Calculated properties

| formula | symmetry | case | functional | remark | result | measured |
|---|---|---|---|---|---|---|
| LaPt2Zn2 | P4/mmm | - | PBEsol | - | density of states within about 0.4 eV of the Fermi energy 0.476 states/eV per atom | - |
| BaMoO4 | P21/m | (100) surface, 13.8 Å film | BLYP | - | calculated minimum direct band gap 4.186 eV | bulk BaMoO4 (scheelite, I41/a): optical gap 4.47 eV (powder, ball-milled 30 min at 850 rpm, crystallite size 27 nm, UV-Vis absorption) |
| Ag2Ca3Pd7 | C2/m | - | r²SCAN | - | density of states within about 0.4 eV of the Fermi energy 0.428 states/eV per atom | - |
| CuPd3Sr4 | Pm | - | r²SCAN | - | density of states within about 0.4 eV of the Fermi energy 0.558 states/eV per atom | - |
| VW2Si6 | I4/mmm | Mn substituting for V, 1 in 4 | r²SCAN | - | substitutional energy 0.7 eV | - |
| NbW2Mo4 | Fmmm | (110) surface, 5.1 Å film | LDA | - | density of states within about 0.2 eV of the Fermi energy 1.077 states/eV per atom | - |
| Li6S2Se(101) surface | I4/mmm | film 4.0 angstroms in thickness | LDA | - | calculated band gap 3.1 eV | - |
| CsCl-type CoSc(110) surface | - | film 13.0 angstroms in thickness | PBEsol | doubtful | surface energy 2.0 J/m^2 | - |
| Al2CuGaHf3Rh2(010) surface | Amm2 | film 12.4 angstroms in thickness | HISS | - | density of states within about 0.2 eV of the Fermi energy 0.357 states/eV per atom | - |
| F6NaRhSr | P312 | - | PBEsol+DMFT | - | maximum PM-phase persistent d-shell moment 0.037 μB; largest instantaneous d-electron local moment 0.782 μB | - |
| Fe5Pt4Ni | Pmmm | (110) surface, 4.3 Å film | PBEsol+DMFT | - | maximum PM-phase persistent d-shell moment 2.923 μB; largest instantaneous d-electron local moment 3.038 μB | - |
| MgNiTi | P4/nmm | neutral nickel-on-titanium antisite, 24-site supercell | r²SCAN | - | average outward displacement of the defect's nearest neighbors -0.043 Å; maximum host-atom displacement Δr_max 0.144 Å | - |
| N3NbSr2 | C2/c | tantalum at the niobium position, on 1 of 4 sublattice sites | HSE06 | - | cell parameter a 6.019 Å; unit-cell parameter b 11.23 Å; unit-cell edge length c 12.56 Å; doped-site bond distance d_avg, averaged over the 4 nearest neighbours 1.940 Å; volume change per atom 0.215 % | - |
| In2Pd2Zn | - | (100)-cut slab, slab thickness of about 10 Å, indexed in the ordered cell, In atoms nearest the surface replaced with Mg | HSE06 | - | calculated band gap 0.0 eV | - |
| CuPd2V(110) surface | P4/mmm | film 3.8 angstroms in thickness | PBEsol+SOC | - | vacuum work function 4.7 eV | - |
| CoGa2Sc4Zn | R-3m | neutral gallium-on-scandium antisite (14-fold site), 32-site supercell | PBEsol | - | density of states within about 0.4 eV of the Fermi energy 0.571 states/eV per atom; spin polarization P close to the Fermi level 0.98 %; total spin moment per cell 1.808 μB; largest on-site spin moment 1.039 μB | - |
| Sb2Se2Te | R-3m | platinum at the antimony position, on 1 of 26 sublattice sites | PBEsol | - | calculated maximum gap around the Fermi energy 0.249 eV; calculated occupied-unoccupied gap 0.000 eV | - |
| Pt5WZn4(101) surface | P4/mmm | film 11.0 angstroms in thickness | HSE06 | - | calculated band gap 0.0 eV | - |
| CLa4Se3 | P2/c | - | PET-OMat-S (machine-learned potential) | - | cell volume per atom 27 Å³ per atom | - |
| B2CS(110) surface | I-42d | film 10.2 angstroms in thickness | r²SCAN | - | surface energy 1.7 J/m^2 | - |
| ordered Hf0.75Zr0.25S1.25Te0.75 | Pm | iodine at the tellurium position (next to 2 Hf and 1 Zr), on 1 of 6 sublattice sites | rVV10 | doubtful | total spin moment per cell 0.178 μB; largest on-site spin moment 0.035 μB | - |
| AlCu3Ga2Te6 | P31m | - | OFR2 | doubtful: it includes the strain energy of another functional's geometry | mixing energy relative to CuGaTe2 and CuAlTe2 in the P3m1 structure -0.360 meV per atom | - |
| CHfTi2(100) surface | Cmmm | film 9.2 angstroms in thickness | r²SCAN | - | surface energy 2.0 J/m^2 | - |
| La3NiPt3(100) surface | Imm2 | film 10.1 angstroms in thickness | HSE06 | - | calculated band gap 0.0 eV | - |